{"compound": "decomposition of surface-bound C2H2 to surface-bound CHC and hydrogen adatom on Ir(211)", "method": "rev-vdW-DF2", "remark": "this method missed its lab check", "Ea from the adsorbed reactant [eV]": 0.50, "Ea,app (from the gas-phase reactant) [eV]": -2.92}
{"compound": "interstitial Se inside the layer in free-standing monolayer 2H-WSe2", "method": "r²SCAN+rVV10", "remark": "the same atoms are lower as another defect; not checked against measurements", "binding energy of the free neutral atom to the sheet (positive if bound) [eV]": -3.41}
{"compound": "the gas-phase dissociative ionization e⁻ + FeI2 → FeI + I⁺ + 2 e⁻", "method": "CCSD(T)//ωB97X-D3(BJ)", "remark": "not checked against measurements; includes a large, rough spin-orbit shift; a ground state's spin is unsure", "thermodynamic threshold (T = 0 K) [eV]": 13.60}
{"compound": "monoclinic HfO2", "space_group": "P21/c, #14", "system": "defect pair of a nitrogen interstitial defect and a nitrogen interstitial defect, charge +1, spin 1/2, about C1 symmetry, nucleus: O with 1 N at 1.44 Å and 3 Hf at 2.13 to 2.33 Å, 2.17 Å from the atom with the most spin", "method": "r²SCAN on HSE06 geometries", "remark": "this charge is never the stable one; in a test radical the isotropic part was over 25% off the all-electron value", "isotropic hyperfine parameter a for ¹⁷O [MHz]": -18.8, "¹⁷O anisotropic hfi parameter (A∥ − a)/2 [MHz]": -20.7}
{"compound": "gaseous bis(cyclopentadienyl)magnesium (MgCp2)", "system": "Mg atom (bonded to 10 C), isolated molecule", "method": "r²SCAN ΔSCF on r²SCAN+rVV10 geometries", "remark": "its lab check passed, but lacked some of these elements; its calibration, in a metal, may not carry over", "binding energy Eb of the magnesium 2p3/2 level with respect to the vacuum level on a scale anchored to one measured peak [eV]": 56.66}
{"compound": "orthorhombic Pca2_1 ZrO2 with Gd and Ti on 12.5% and 6.25% of the cation sites and compensating V_O on 3.12% of the O sites", "system": "fully relaxed (zero stress), one Zr26Gd4Ti2O62 SQS realization, single ferroelectric domain, Voigt axes 1 ∥ long lattice vector and 3 ∥ P counted from fluorite", "method": "DFT-LDA", "remark": "not checked against measurements; the polar phase is strongly distorted", "e33 piezoelectric coefficient [C/m²]": -0.65, "e31 piezoelectric coefficient [C/m²]": -0.06, "e32 piezoelectric coefficient [C/m²]": -0.44, "e15 piezoelectric coefficient [C/m²]": 0.14, "e24 piezoelectric coefficient [C/m²]": 0.85}
{"compound": "bare Si(100)-p(2×2) surface with asymmetric dimers", "system": "one impact of a neutral 12 eV He atom, incident along the normal, aimed at a point 0.1 Å from the middle of the widest gap between the top atoms, on a line that passes 2.00 Å from Si 1.4 Å below the top and 0.10 Å from Si 2.7 Å below the top, slab at 0 K", "method": "r²SCAN molecular dynamics", "remark": "one trajectory, not a mean", "maximum helium penetration past the outermost surface atom (negative if short of it) [Å]": 1.70, "smallest projectile–Si internuclear distance during the collision [Å]": 1.04, "max. recoil KE of any Si slab atom [eV]": 3.00}
{"compound": "an O vacancy with added 2 H near the interface of amorphous SiO2 on amorphous InGaZnO4 (model 2)", "system": "1.8 Å into the amorphous SiO2 from interface 2", "method": "r2SCAN meta-GGA", "remark": "one site in one model; shallow levels aren't counted; the passivant doesn't stay bonded at the defect; its depth differs with its charge", "stable defect charge at EF − EV = 0, with EV that of a-InGaZnO4 [e]": 4, "stable charge state at the CBM of amorphous InGaZnO4 [e]": 2}